Simulation summary

Calculations on Sn2Ta2O7 [Fd-3m] with PBE yield an E$_{form}$ of -2.21 eV atom⁻¹. Calculations on Zr$_{5}$Sn$_{3}$ [P6$_{3}$/mcm] with vdW-DF3-opt2 yield a cell volume per atom of 22.4 Å3/atom.